Simulation summary

| Formula | Symmetry | System | Functional | Remark | Result |
|---|---|---|---|---|---|
| MnFe9CoPt | P4mm | - | r²SCAN+rVV10 | - | average DOS within approximately ±0.4 eV of the Fermi level 0.584 states/eV per atom; spin polarization near E_F -52.82 %; highest spin magnetic moment among all atomic sites 3.336 μB |
| Ti5Co2 | C2/c | neutral Co-on-Ti antisite (CoTi) (13-fold site), 28-atom cell | LDA | doubtful: the average over energy may be far from the value at the Fermi level itself, and can even change the other way | average DOS within approximately ±0.4 eV of the Fermi level 1.087 states/eV per atom |
| Ta3WS7Se | Cm | Cl dopant on a S site (ClS) (site 2 of 7), 1 in 21 | rVV10 | - | average DOS within approximately ±0.4 eV of the Fermi level 0.504 states/eV per atom |
| CaMg3 | P63/mmc | Sr substituting for Ca, 1 in 12 | PBEsol | - | average DOS within approximately ±0.4 eV of the Fermi level 0.614 states/eV per atom |
| Ga4N3As | Cm | Mg dopant on a Ga site (MgGa) (next to 3 N), 1 in 16 | r²SCAN | - | average DOS within approximately ±0.4 eV of the Fermi level 0.056 states/eV per atom |
| HfZrSi2 | Pmc21 | - | r²SCAN | - | average DOS within approximately ±0.4 eV of the Fermi level 0.269 states/eV per atom; E_mix (ref. HfSi and ZrSi, both Pnma) 1.851 meV/atom |
| Nb7V | I4/mmm | neutral vacant vanadium site (Va(V)), 32-atom cell | PBEsol | - | average DOS within approximately ±0.4 eV of the Fermi level 1.374 states/eV per atom |
| V4PS8 | F-43m | neutral vacant vanadium site (Va(V)), 26-atom cell | optB86b-vdW | - | average DOS within approximately ±0.4 eV of the Fermi level 0.549 states/eV per atom; spin polarization near E_F -10.17 %; total magnetization of the cell 2.932 μB; highest spin magnetic moment among all atomic sites 0.594 μB |
| Ba2SnBiO6 | Fm-3m | - | HSE06 | - | average DOS within approximately ±0.4 eV of the Fermi level 0.096 states/eV per atom |
| HfTa2NbC4 | Pmm2 | Sn dopant on a Ta site (SnTa) (site 2 of 2), 1 in 8 | r²SCAN+SOC | - | average DOS within approximately ±0.4 eV of the Fermi level 0.282 states/eV per atom |
| MgZrRhNi | F-43m | - | HSE06 | - | average DOS within approximately ±0.4 eV of the Fermi level 0.536 states/eV per atom |
| Hf2TaAlC3 | R3m | - | MS-PBEl | - | average DOS within approximately ±0.4 eV of the Fermi level 0.346 states/eV per atom |
| CuAu23Si4 | I4/mmm | - | HSE06 | - | average DOS within approximately ±0.4 eV of the Fermi level 0.269 states/eV per atom |
| C14 Be2W | - | neutral Be-on-W antisite (BeW), 36-atom cell | LDA | - | average DOS within approximately ±0.4 eV of the Fermi level 0.276 states/eV per atom |
| WMoCu2Al8 | P312 | Zn dopant on an Al site (ZnAl) (next to 6 Al, 3 Cu and 3 W), 1 in 24 | HSE06 | - | average DOS within approximately ±0.4 eV of the Fermi level 0.396 states/eV per atom |
| BiSbAs2 | R3m | - | vdW-DF2 | - | average DOS within approximately ±0.4 eV of the Fermi level 0.159 states/eV per atom |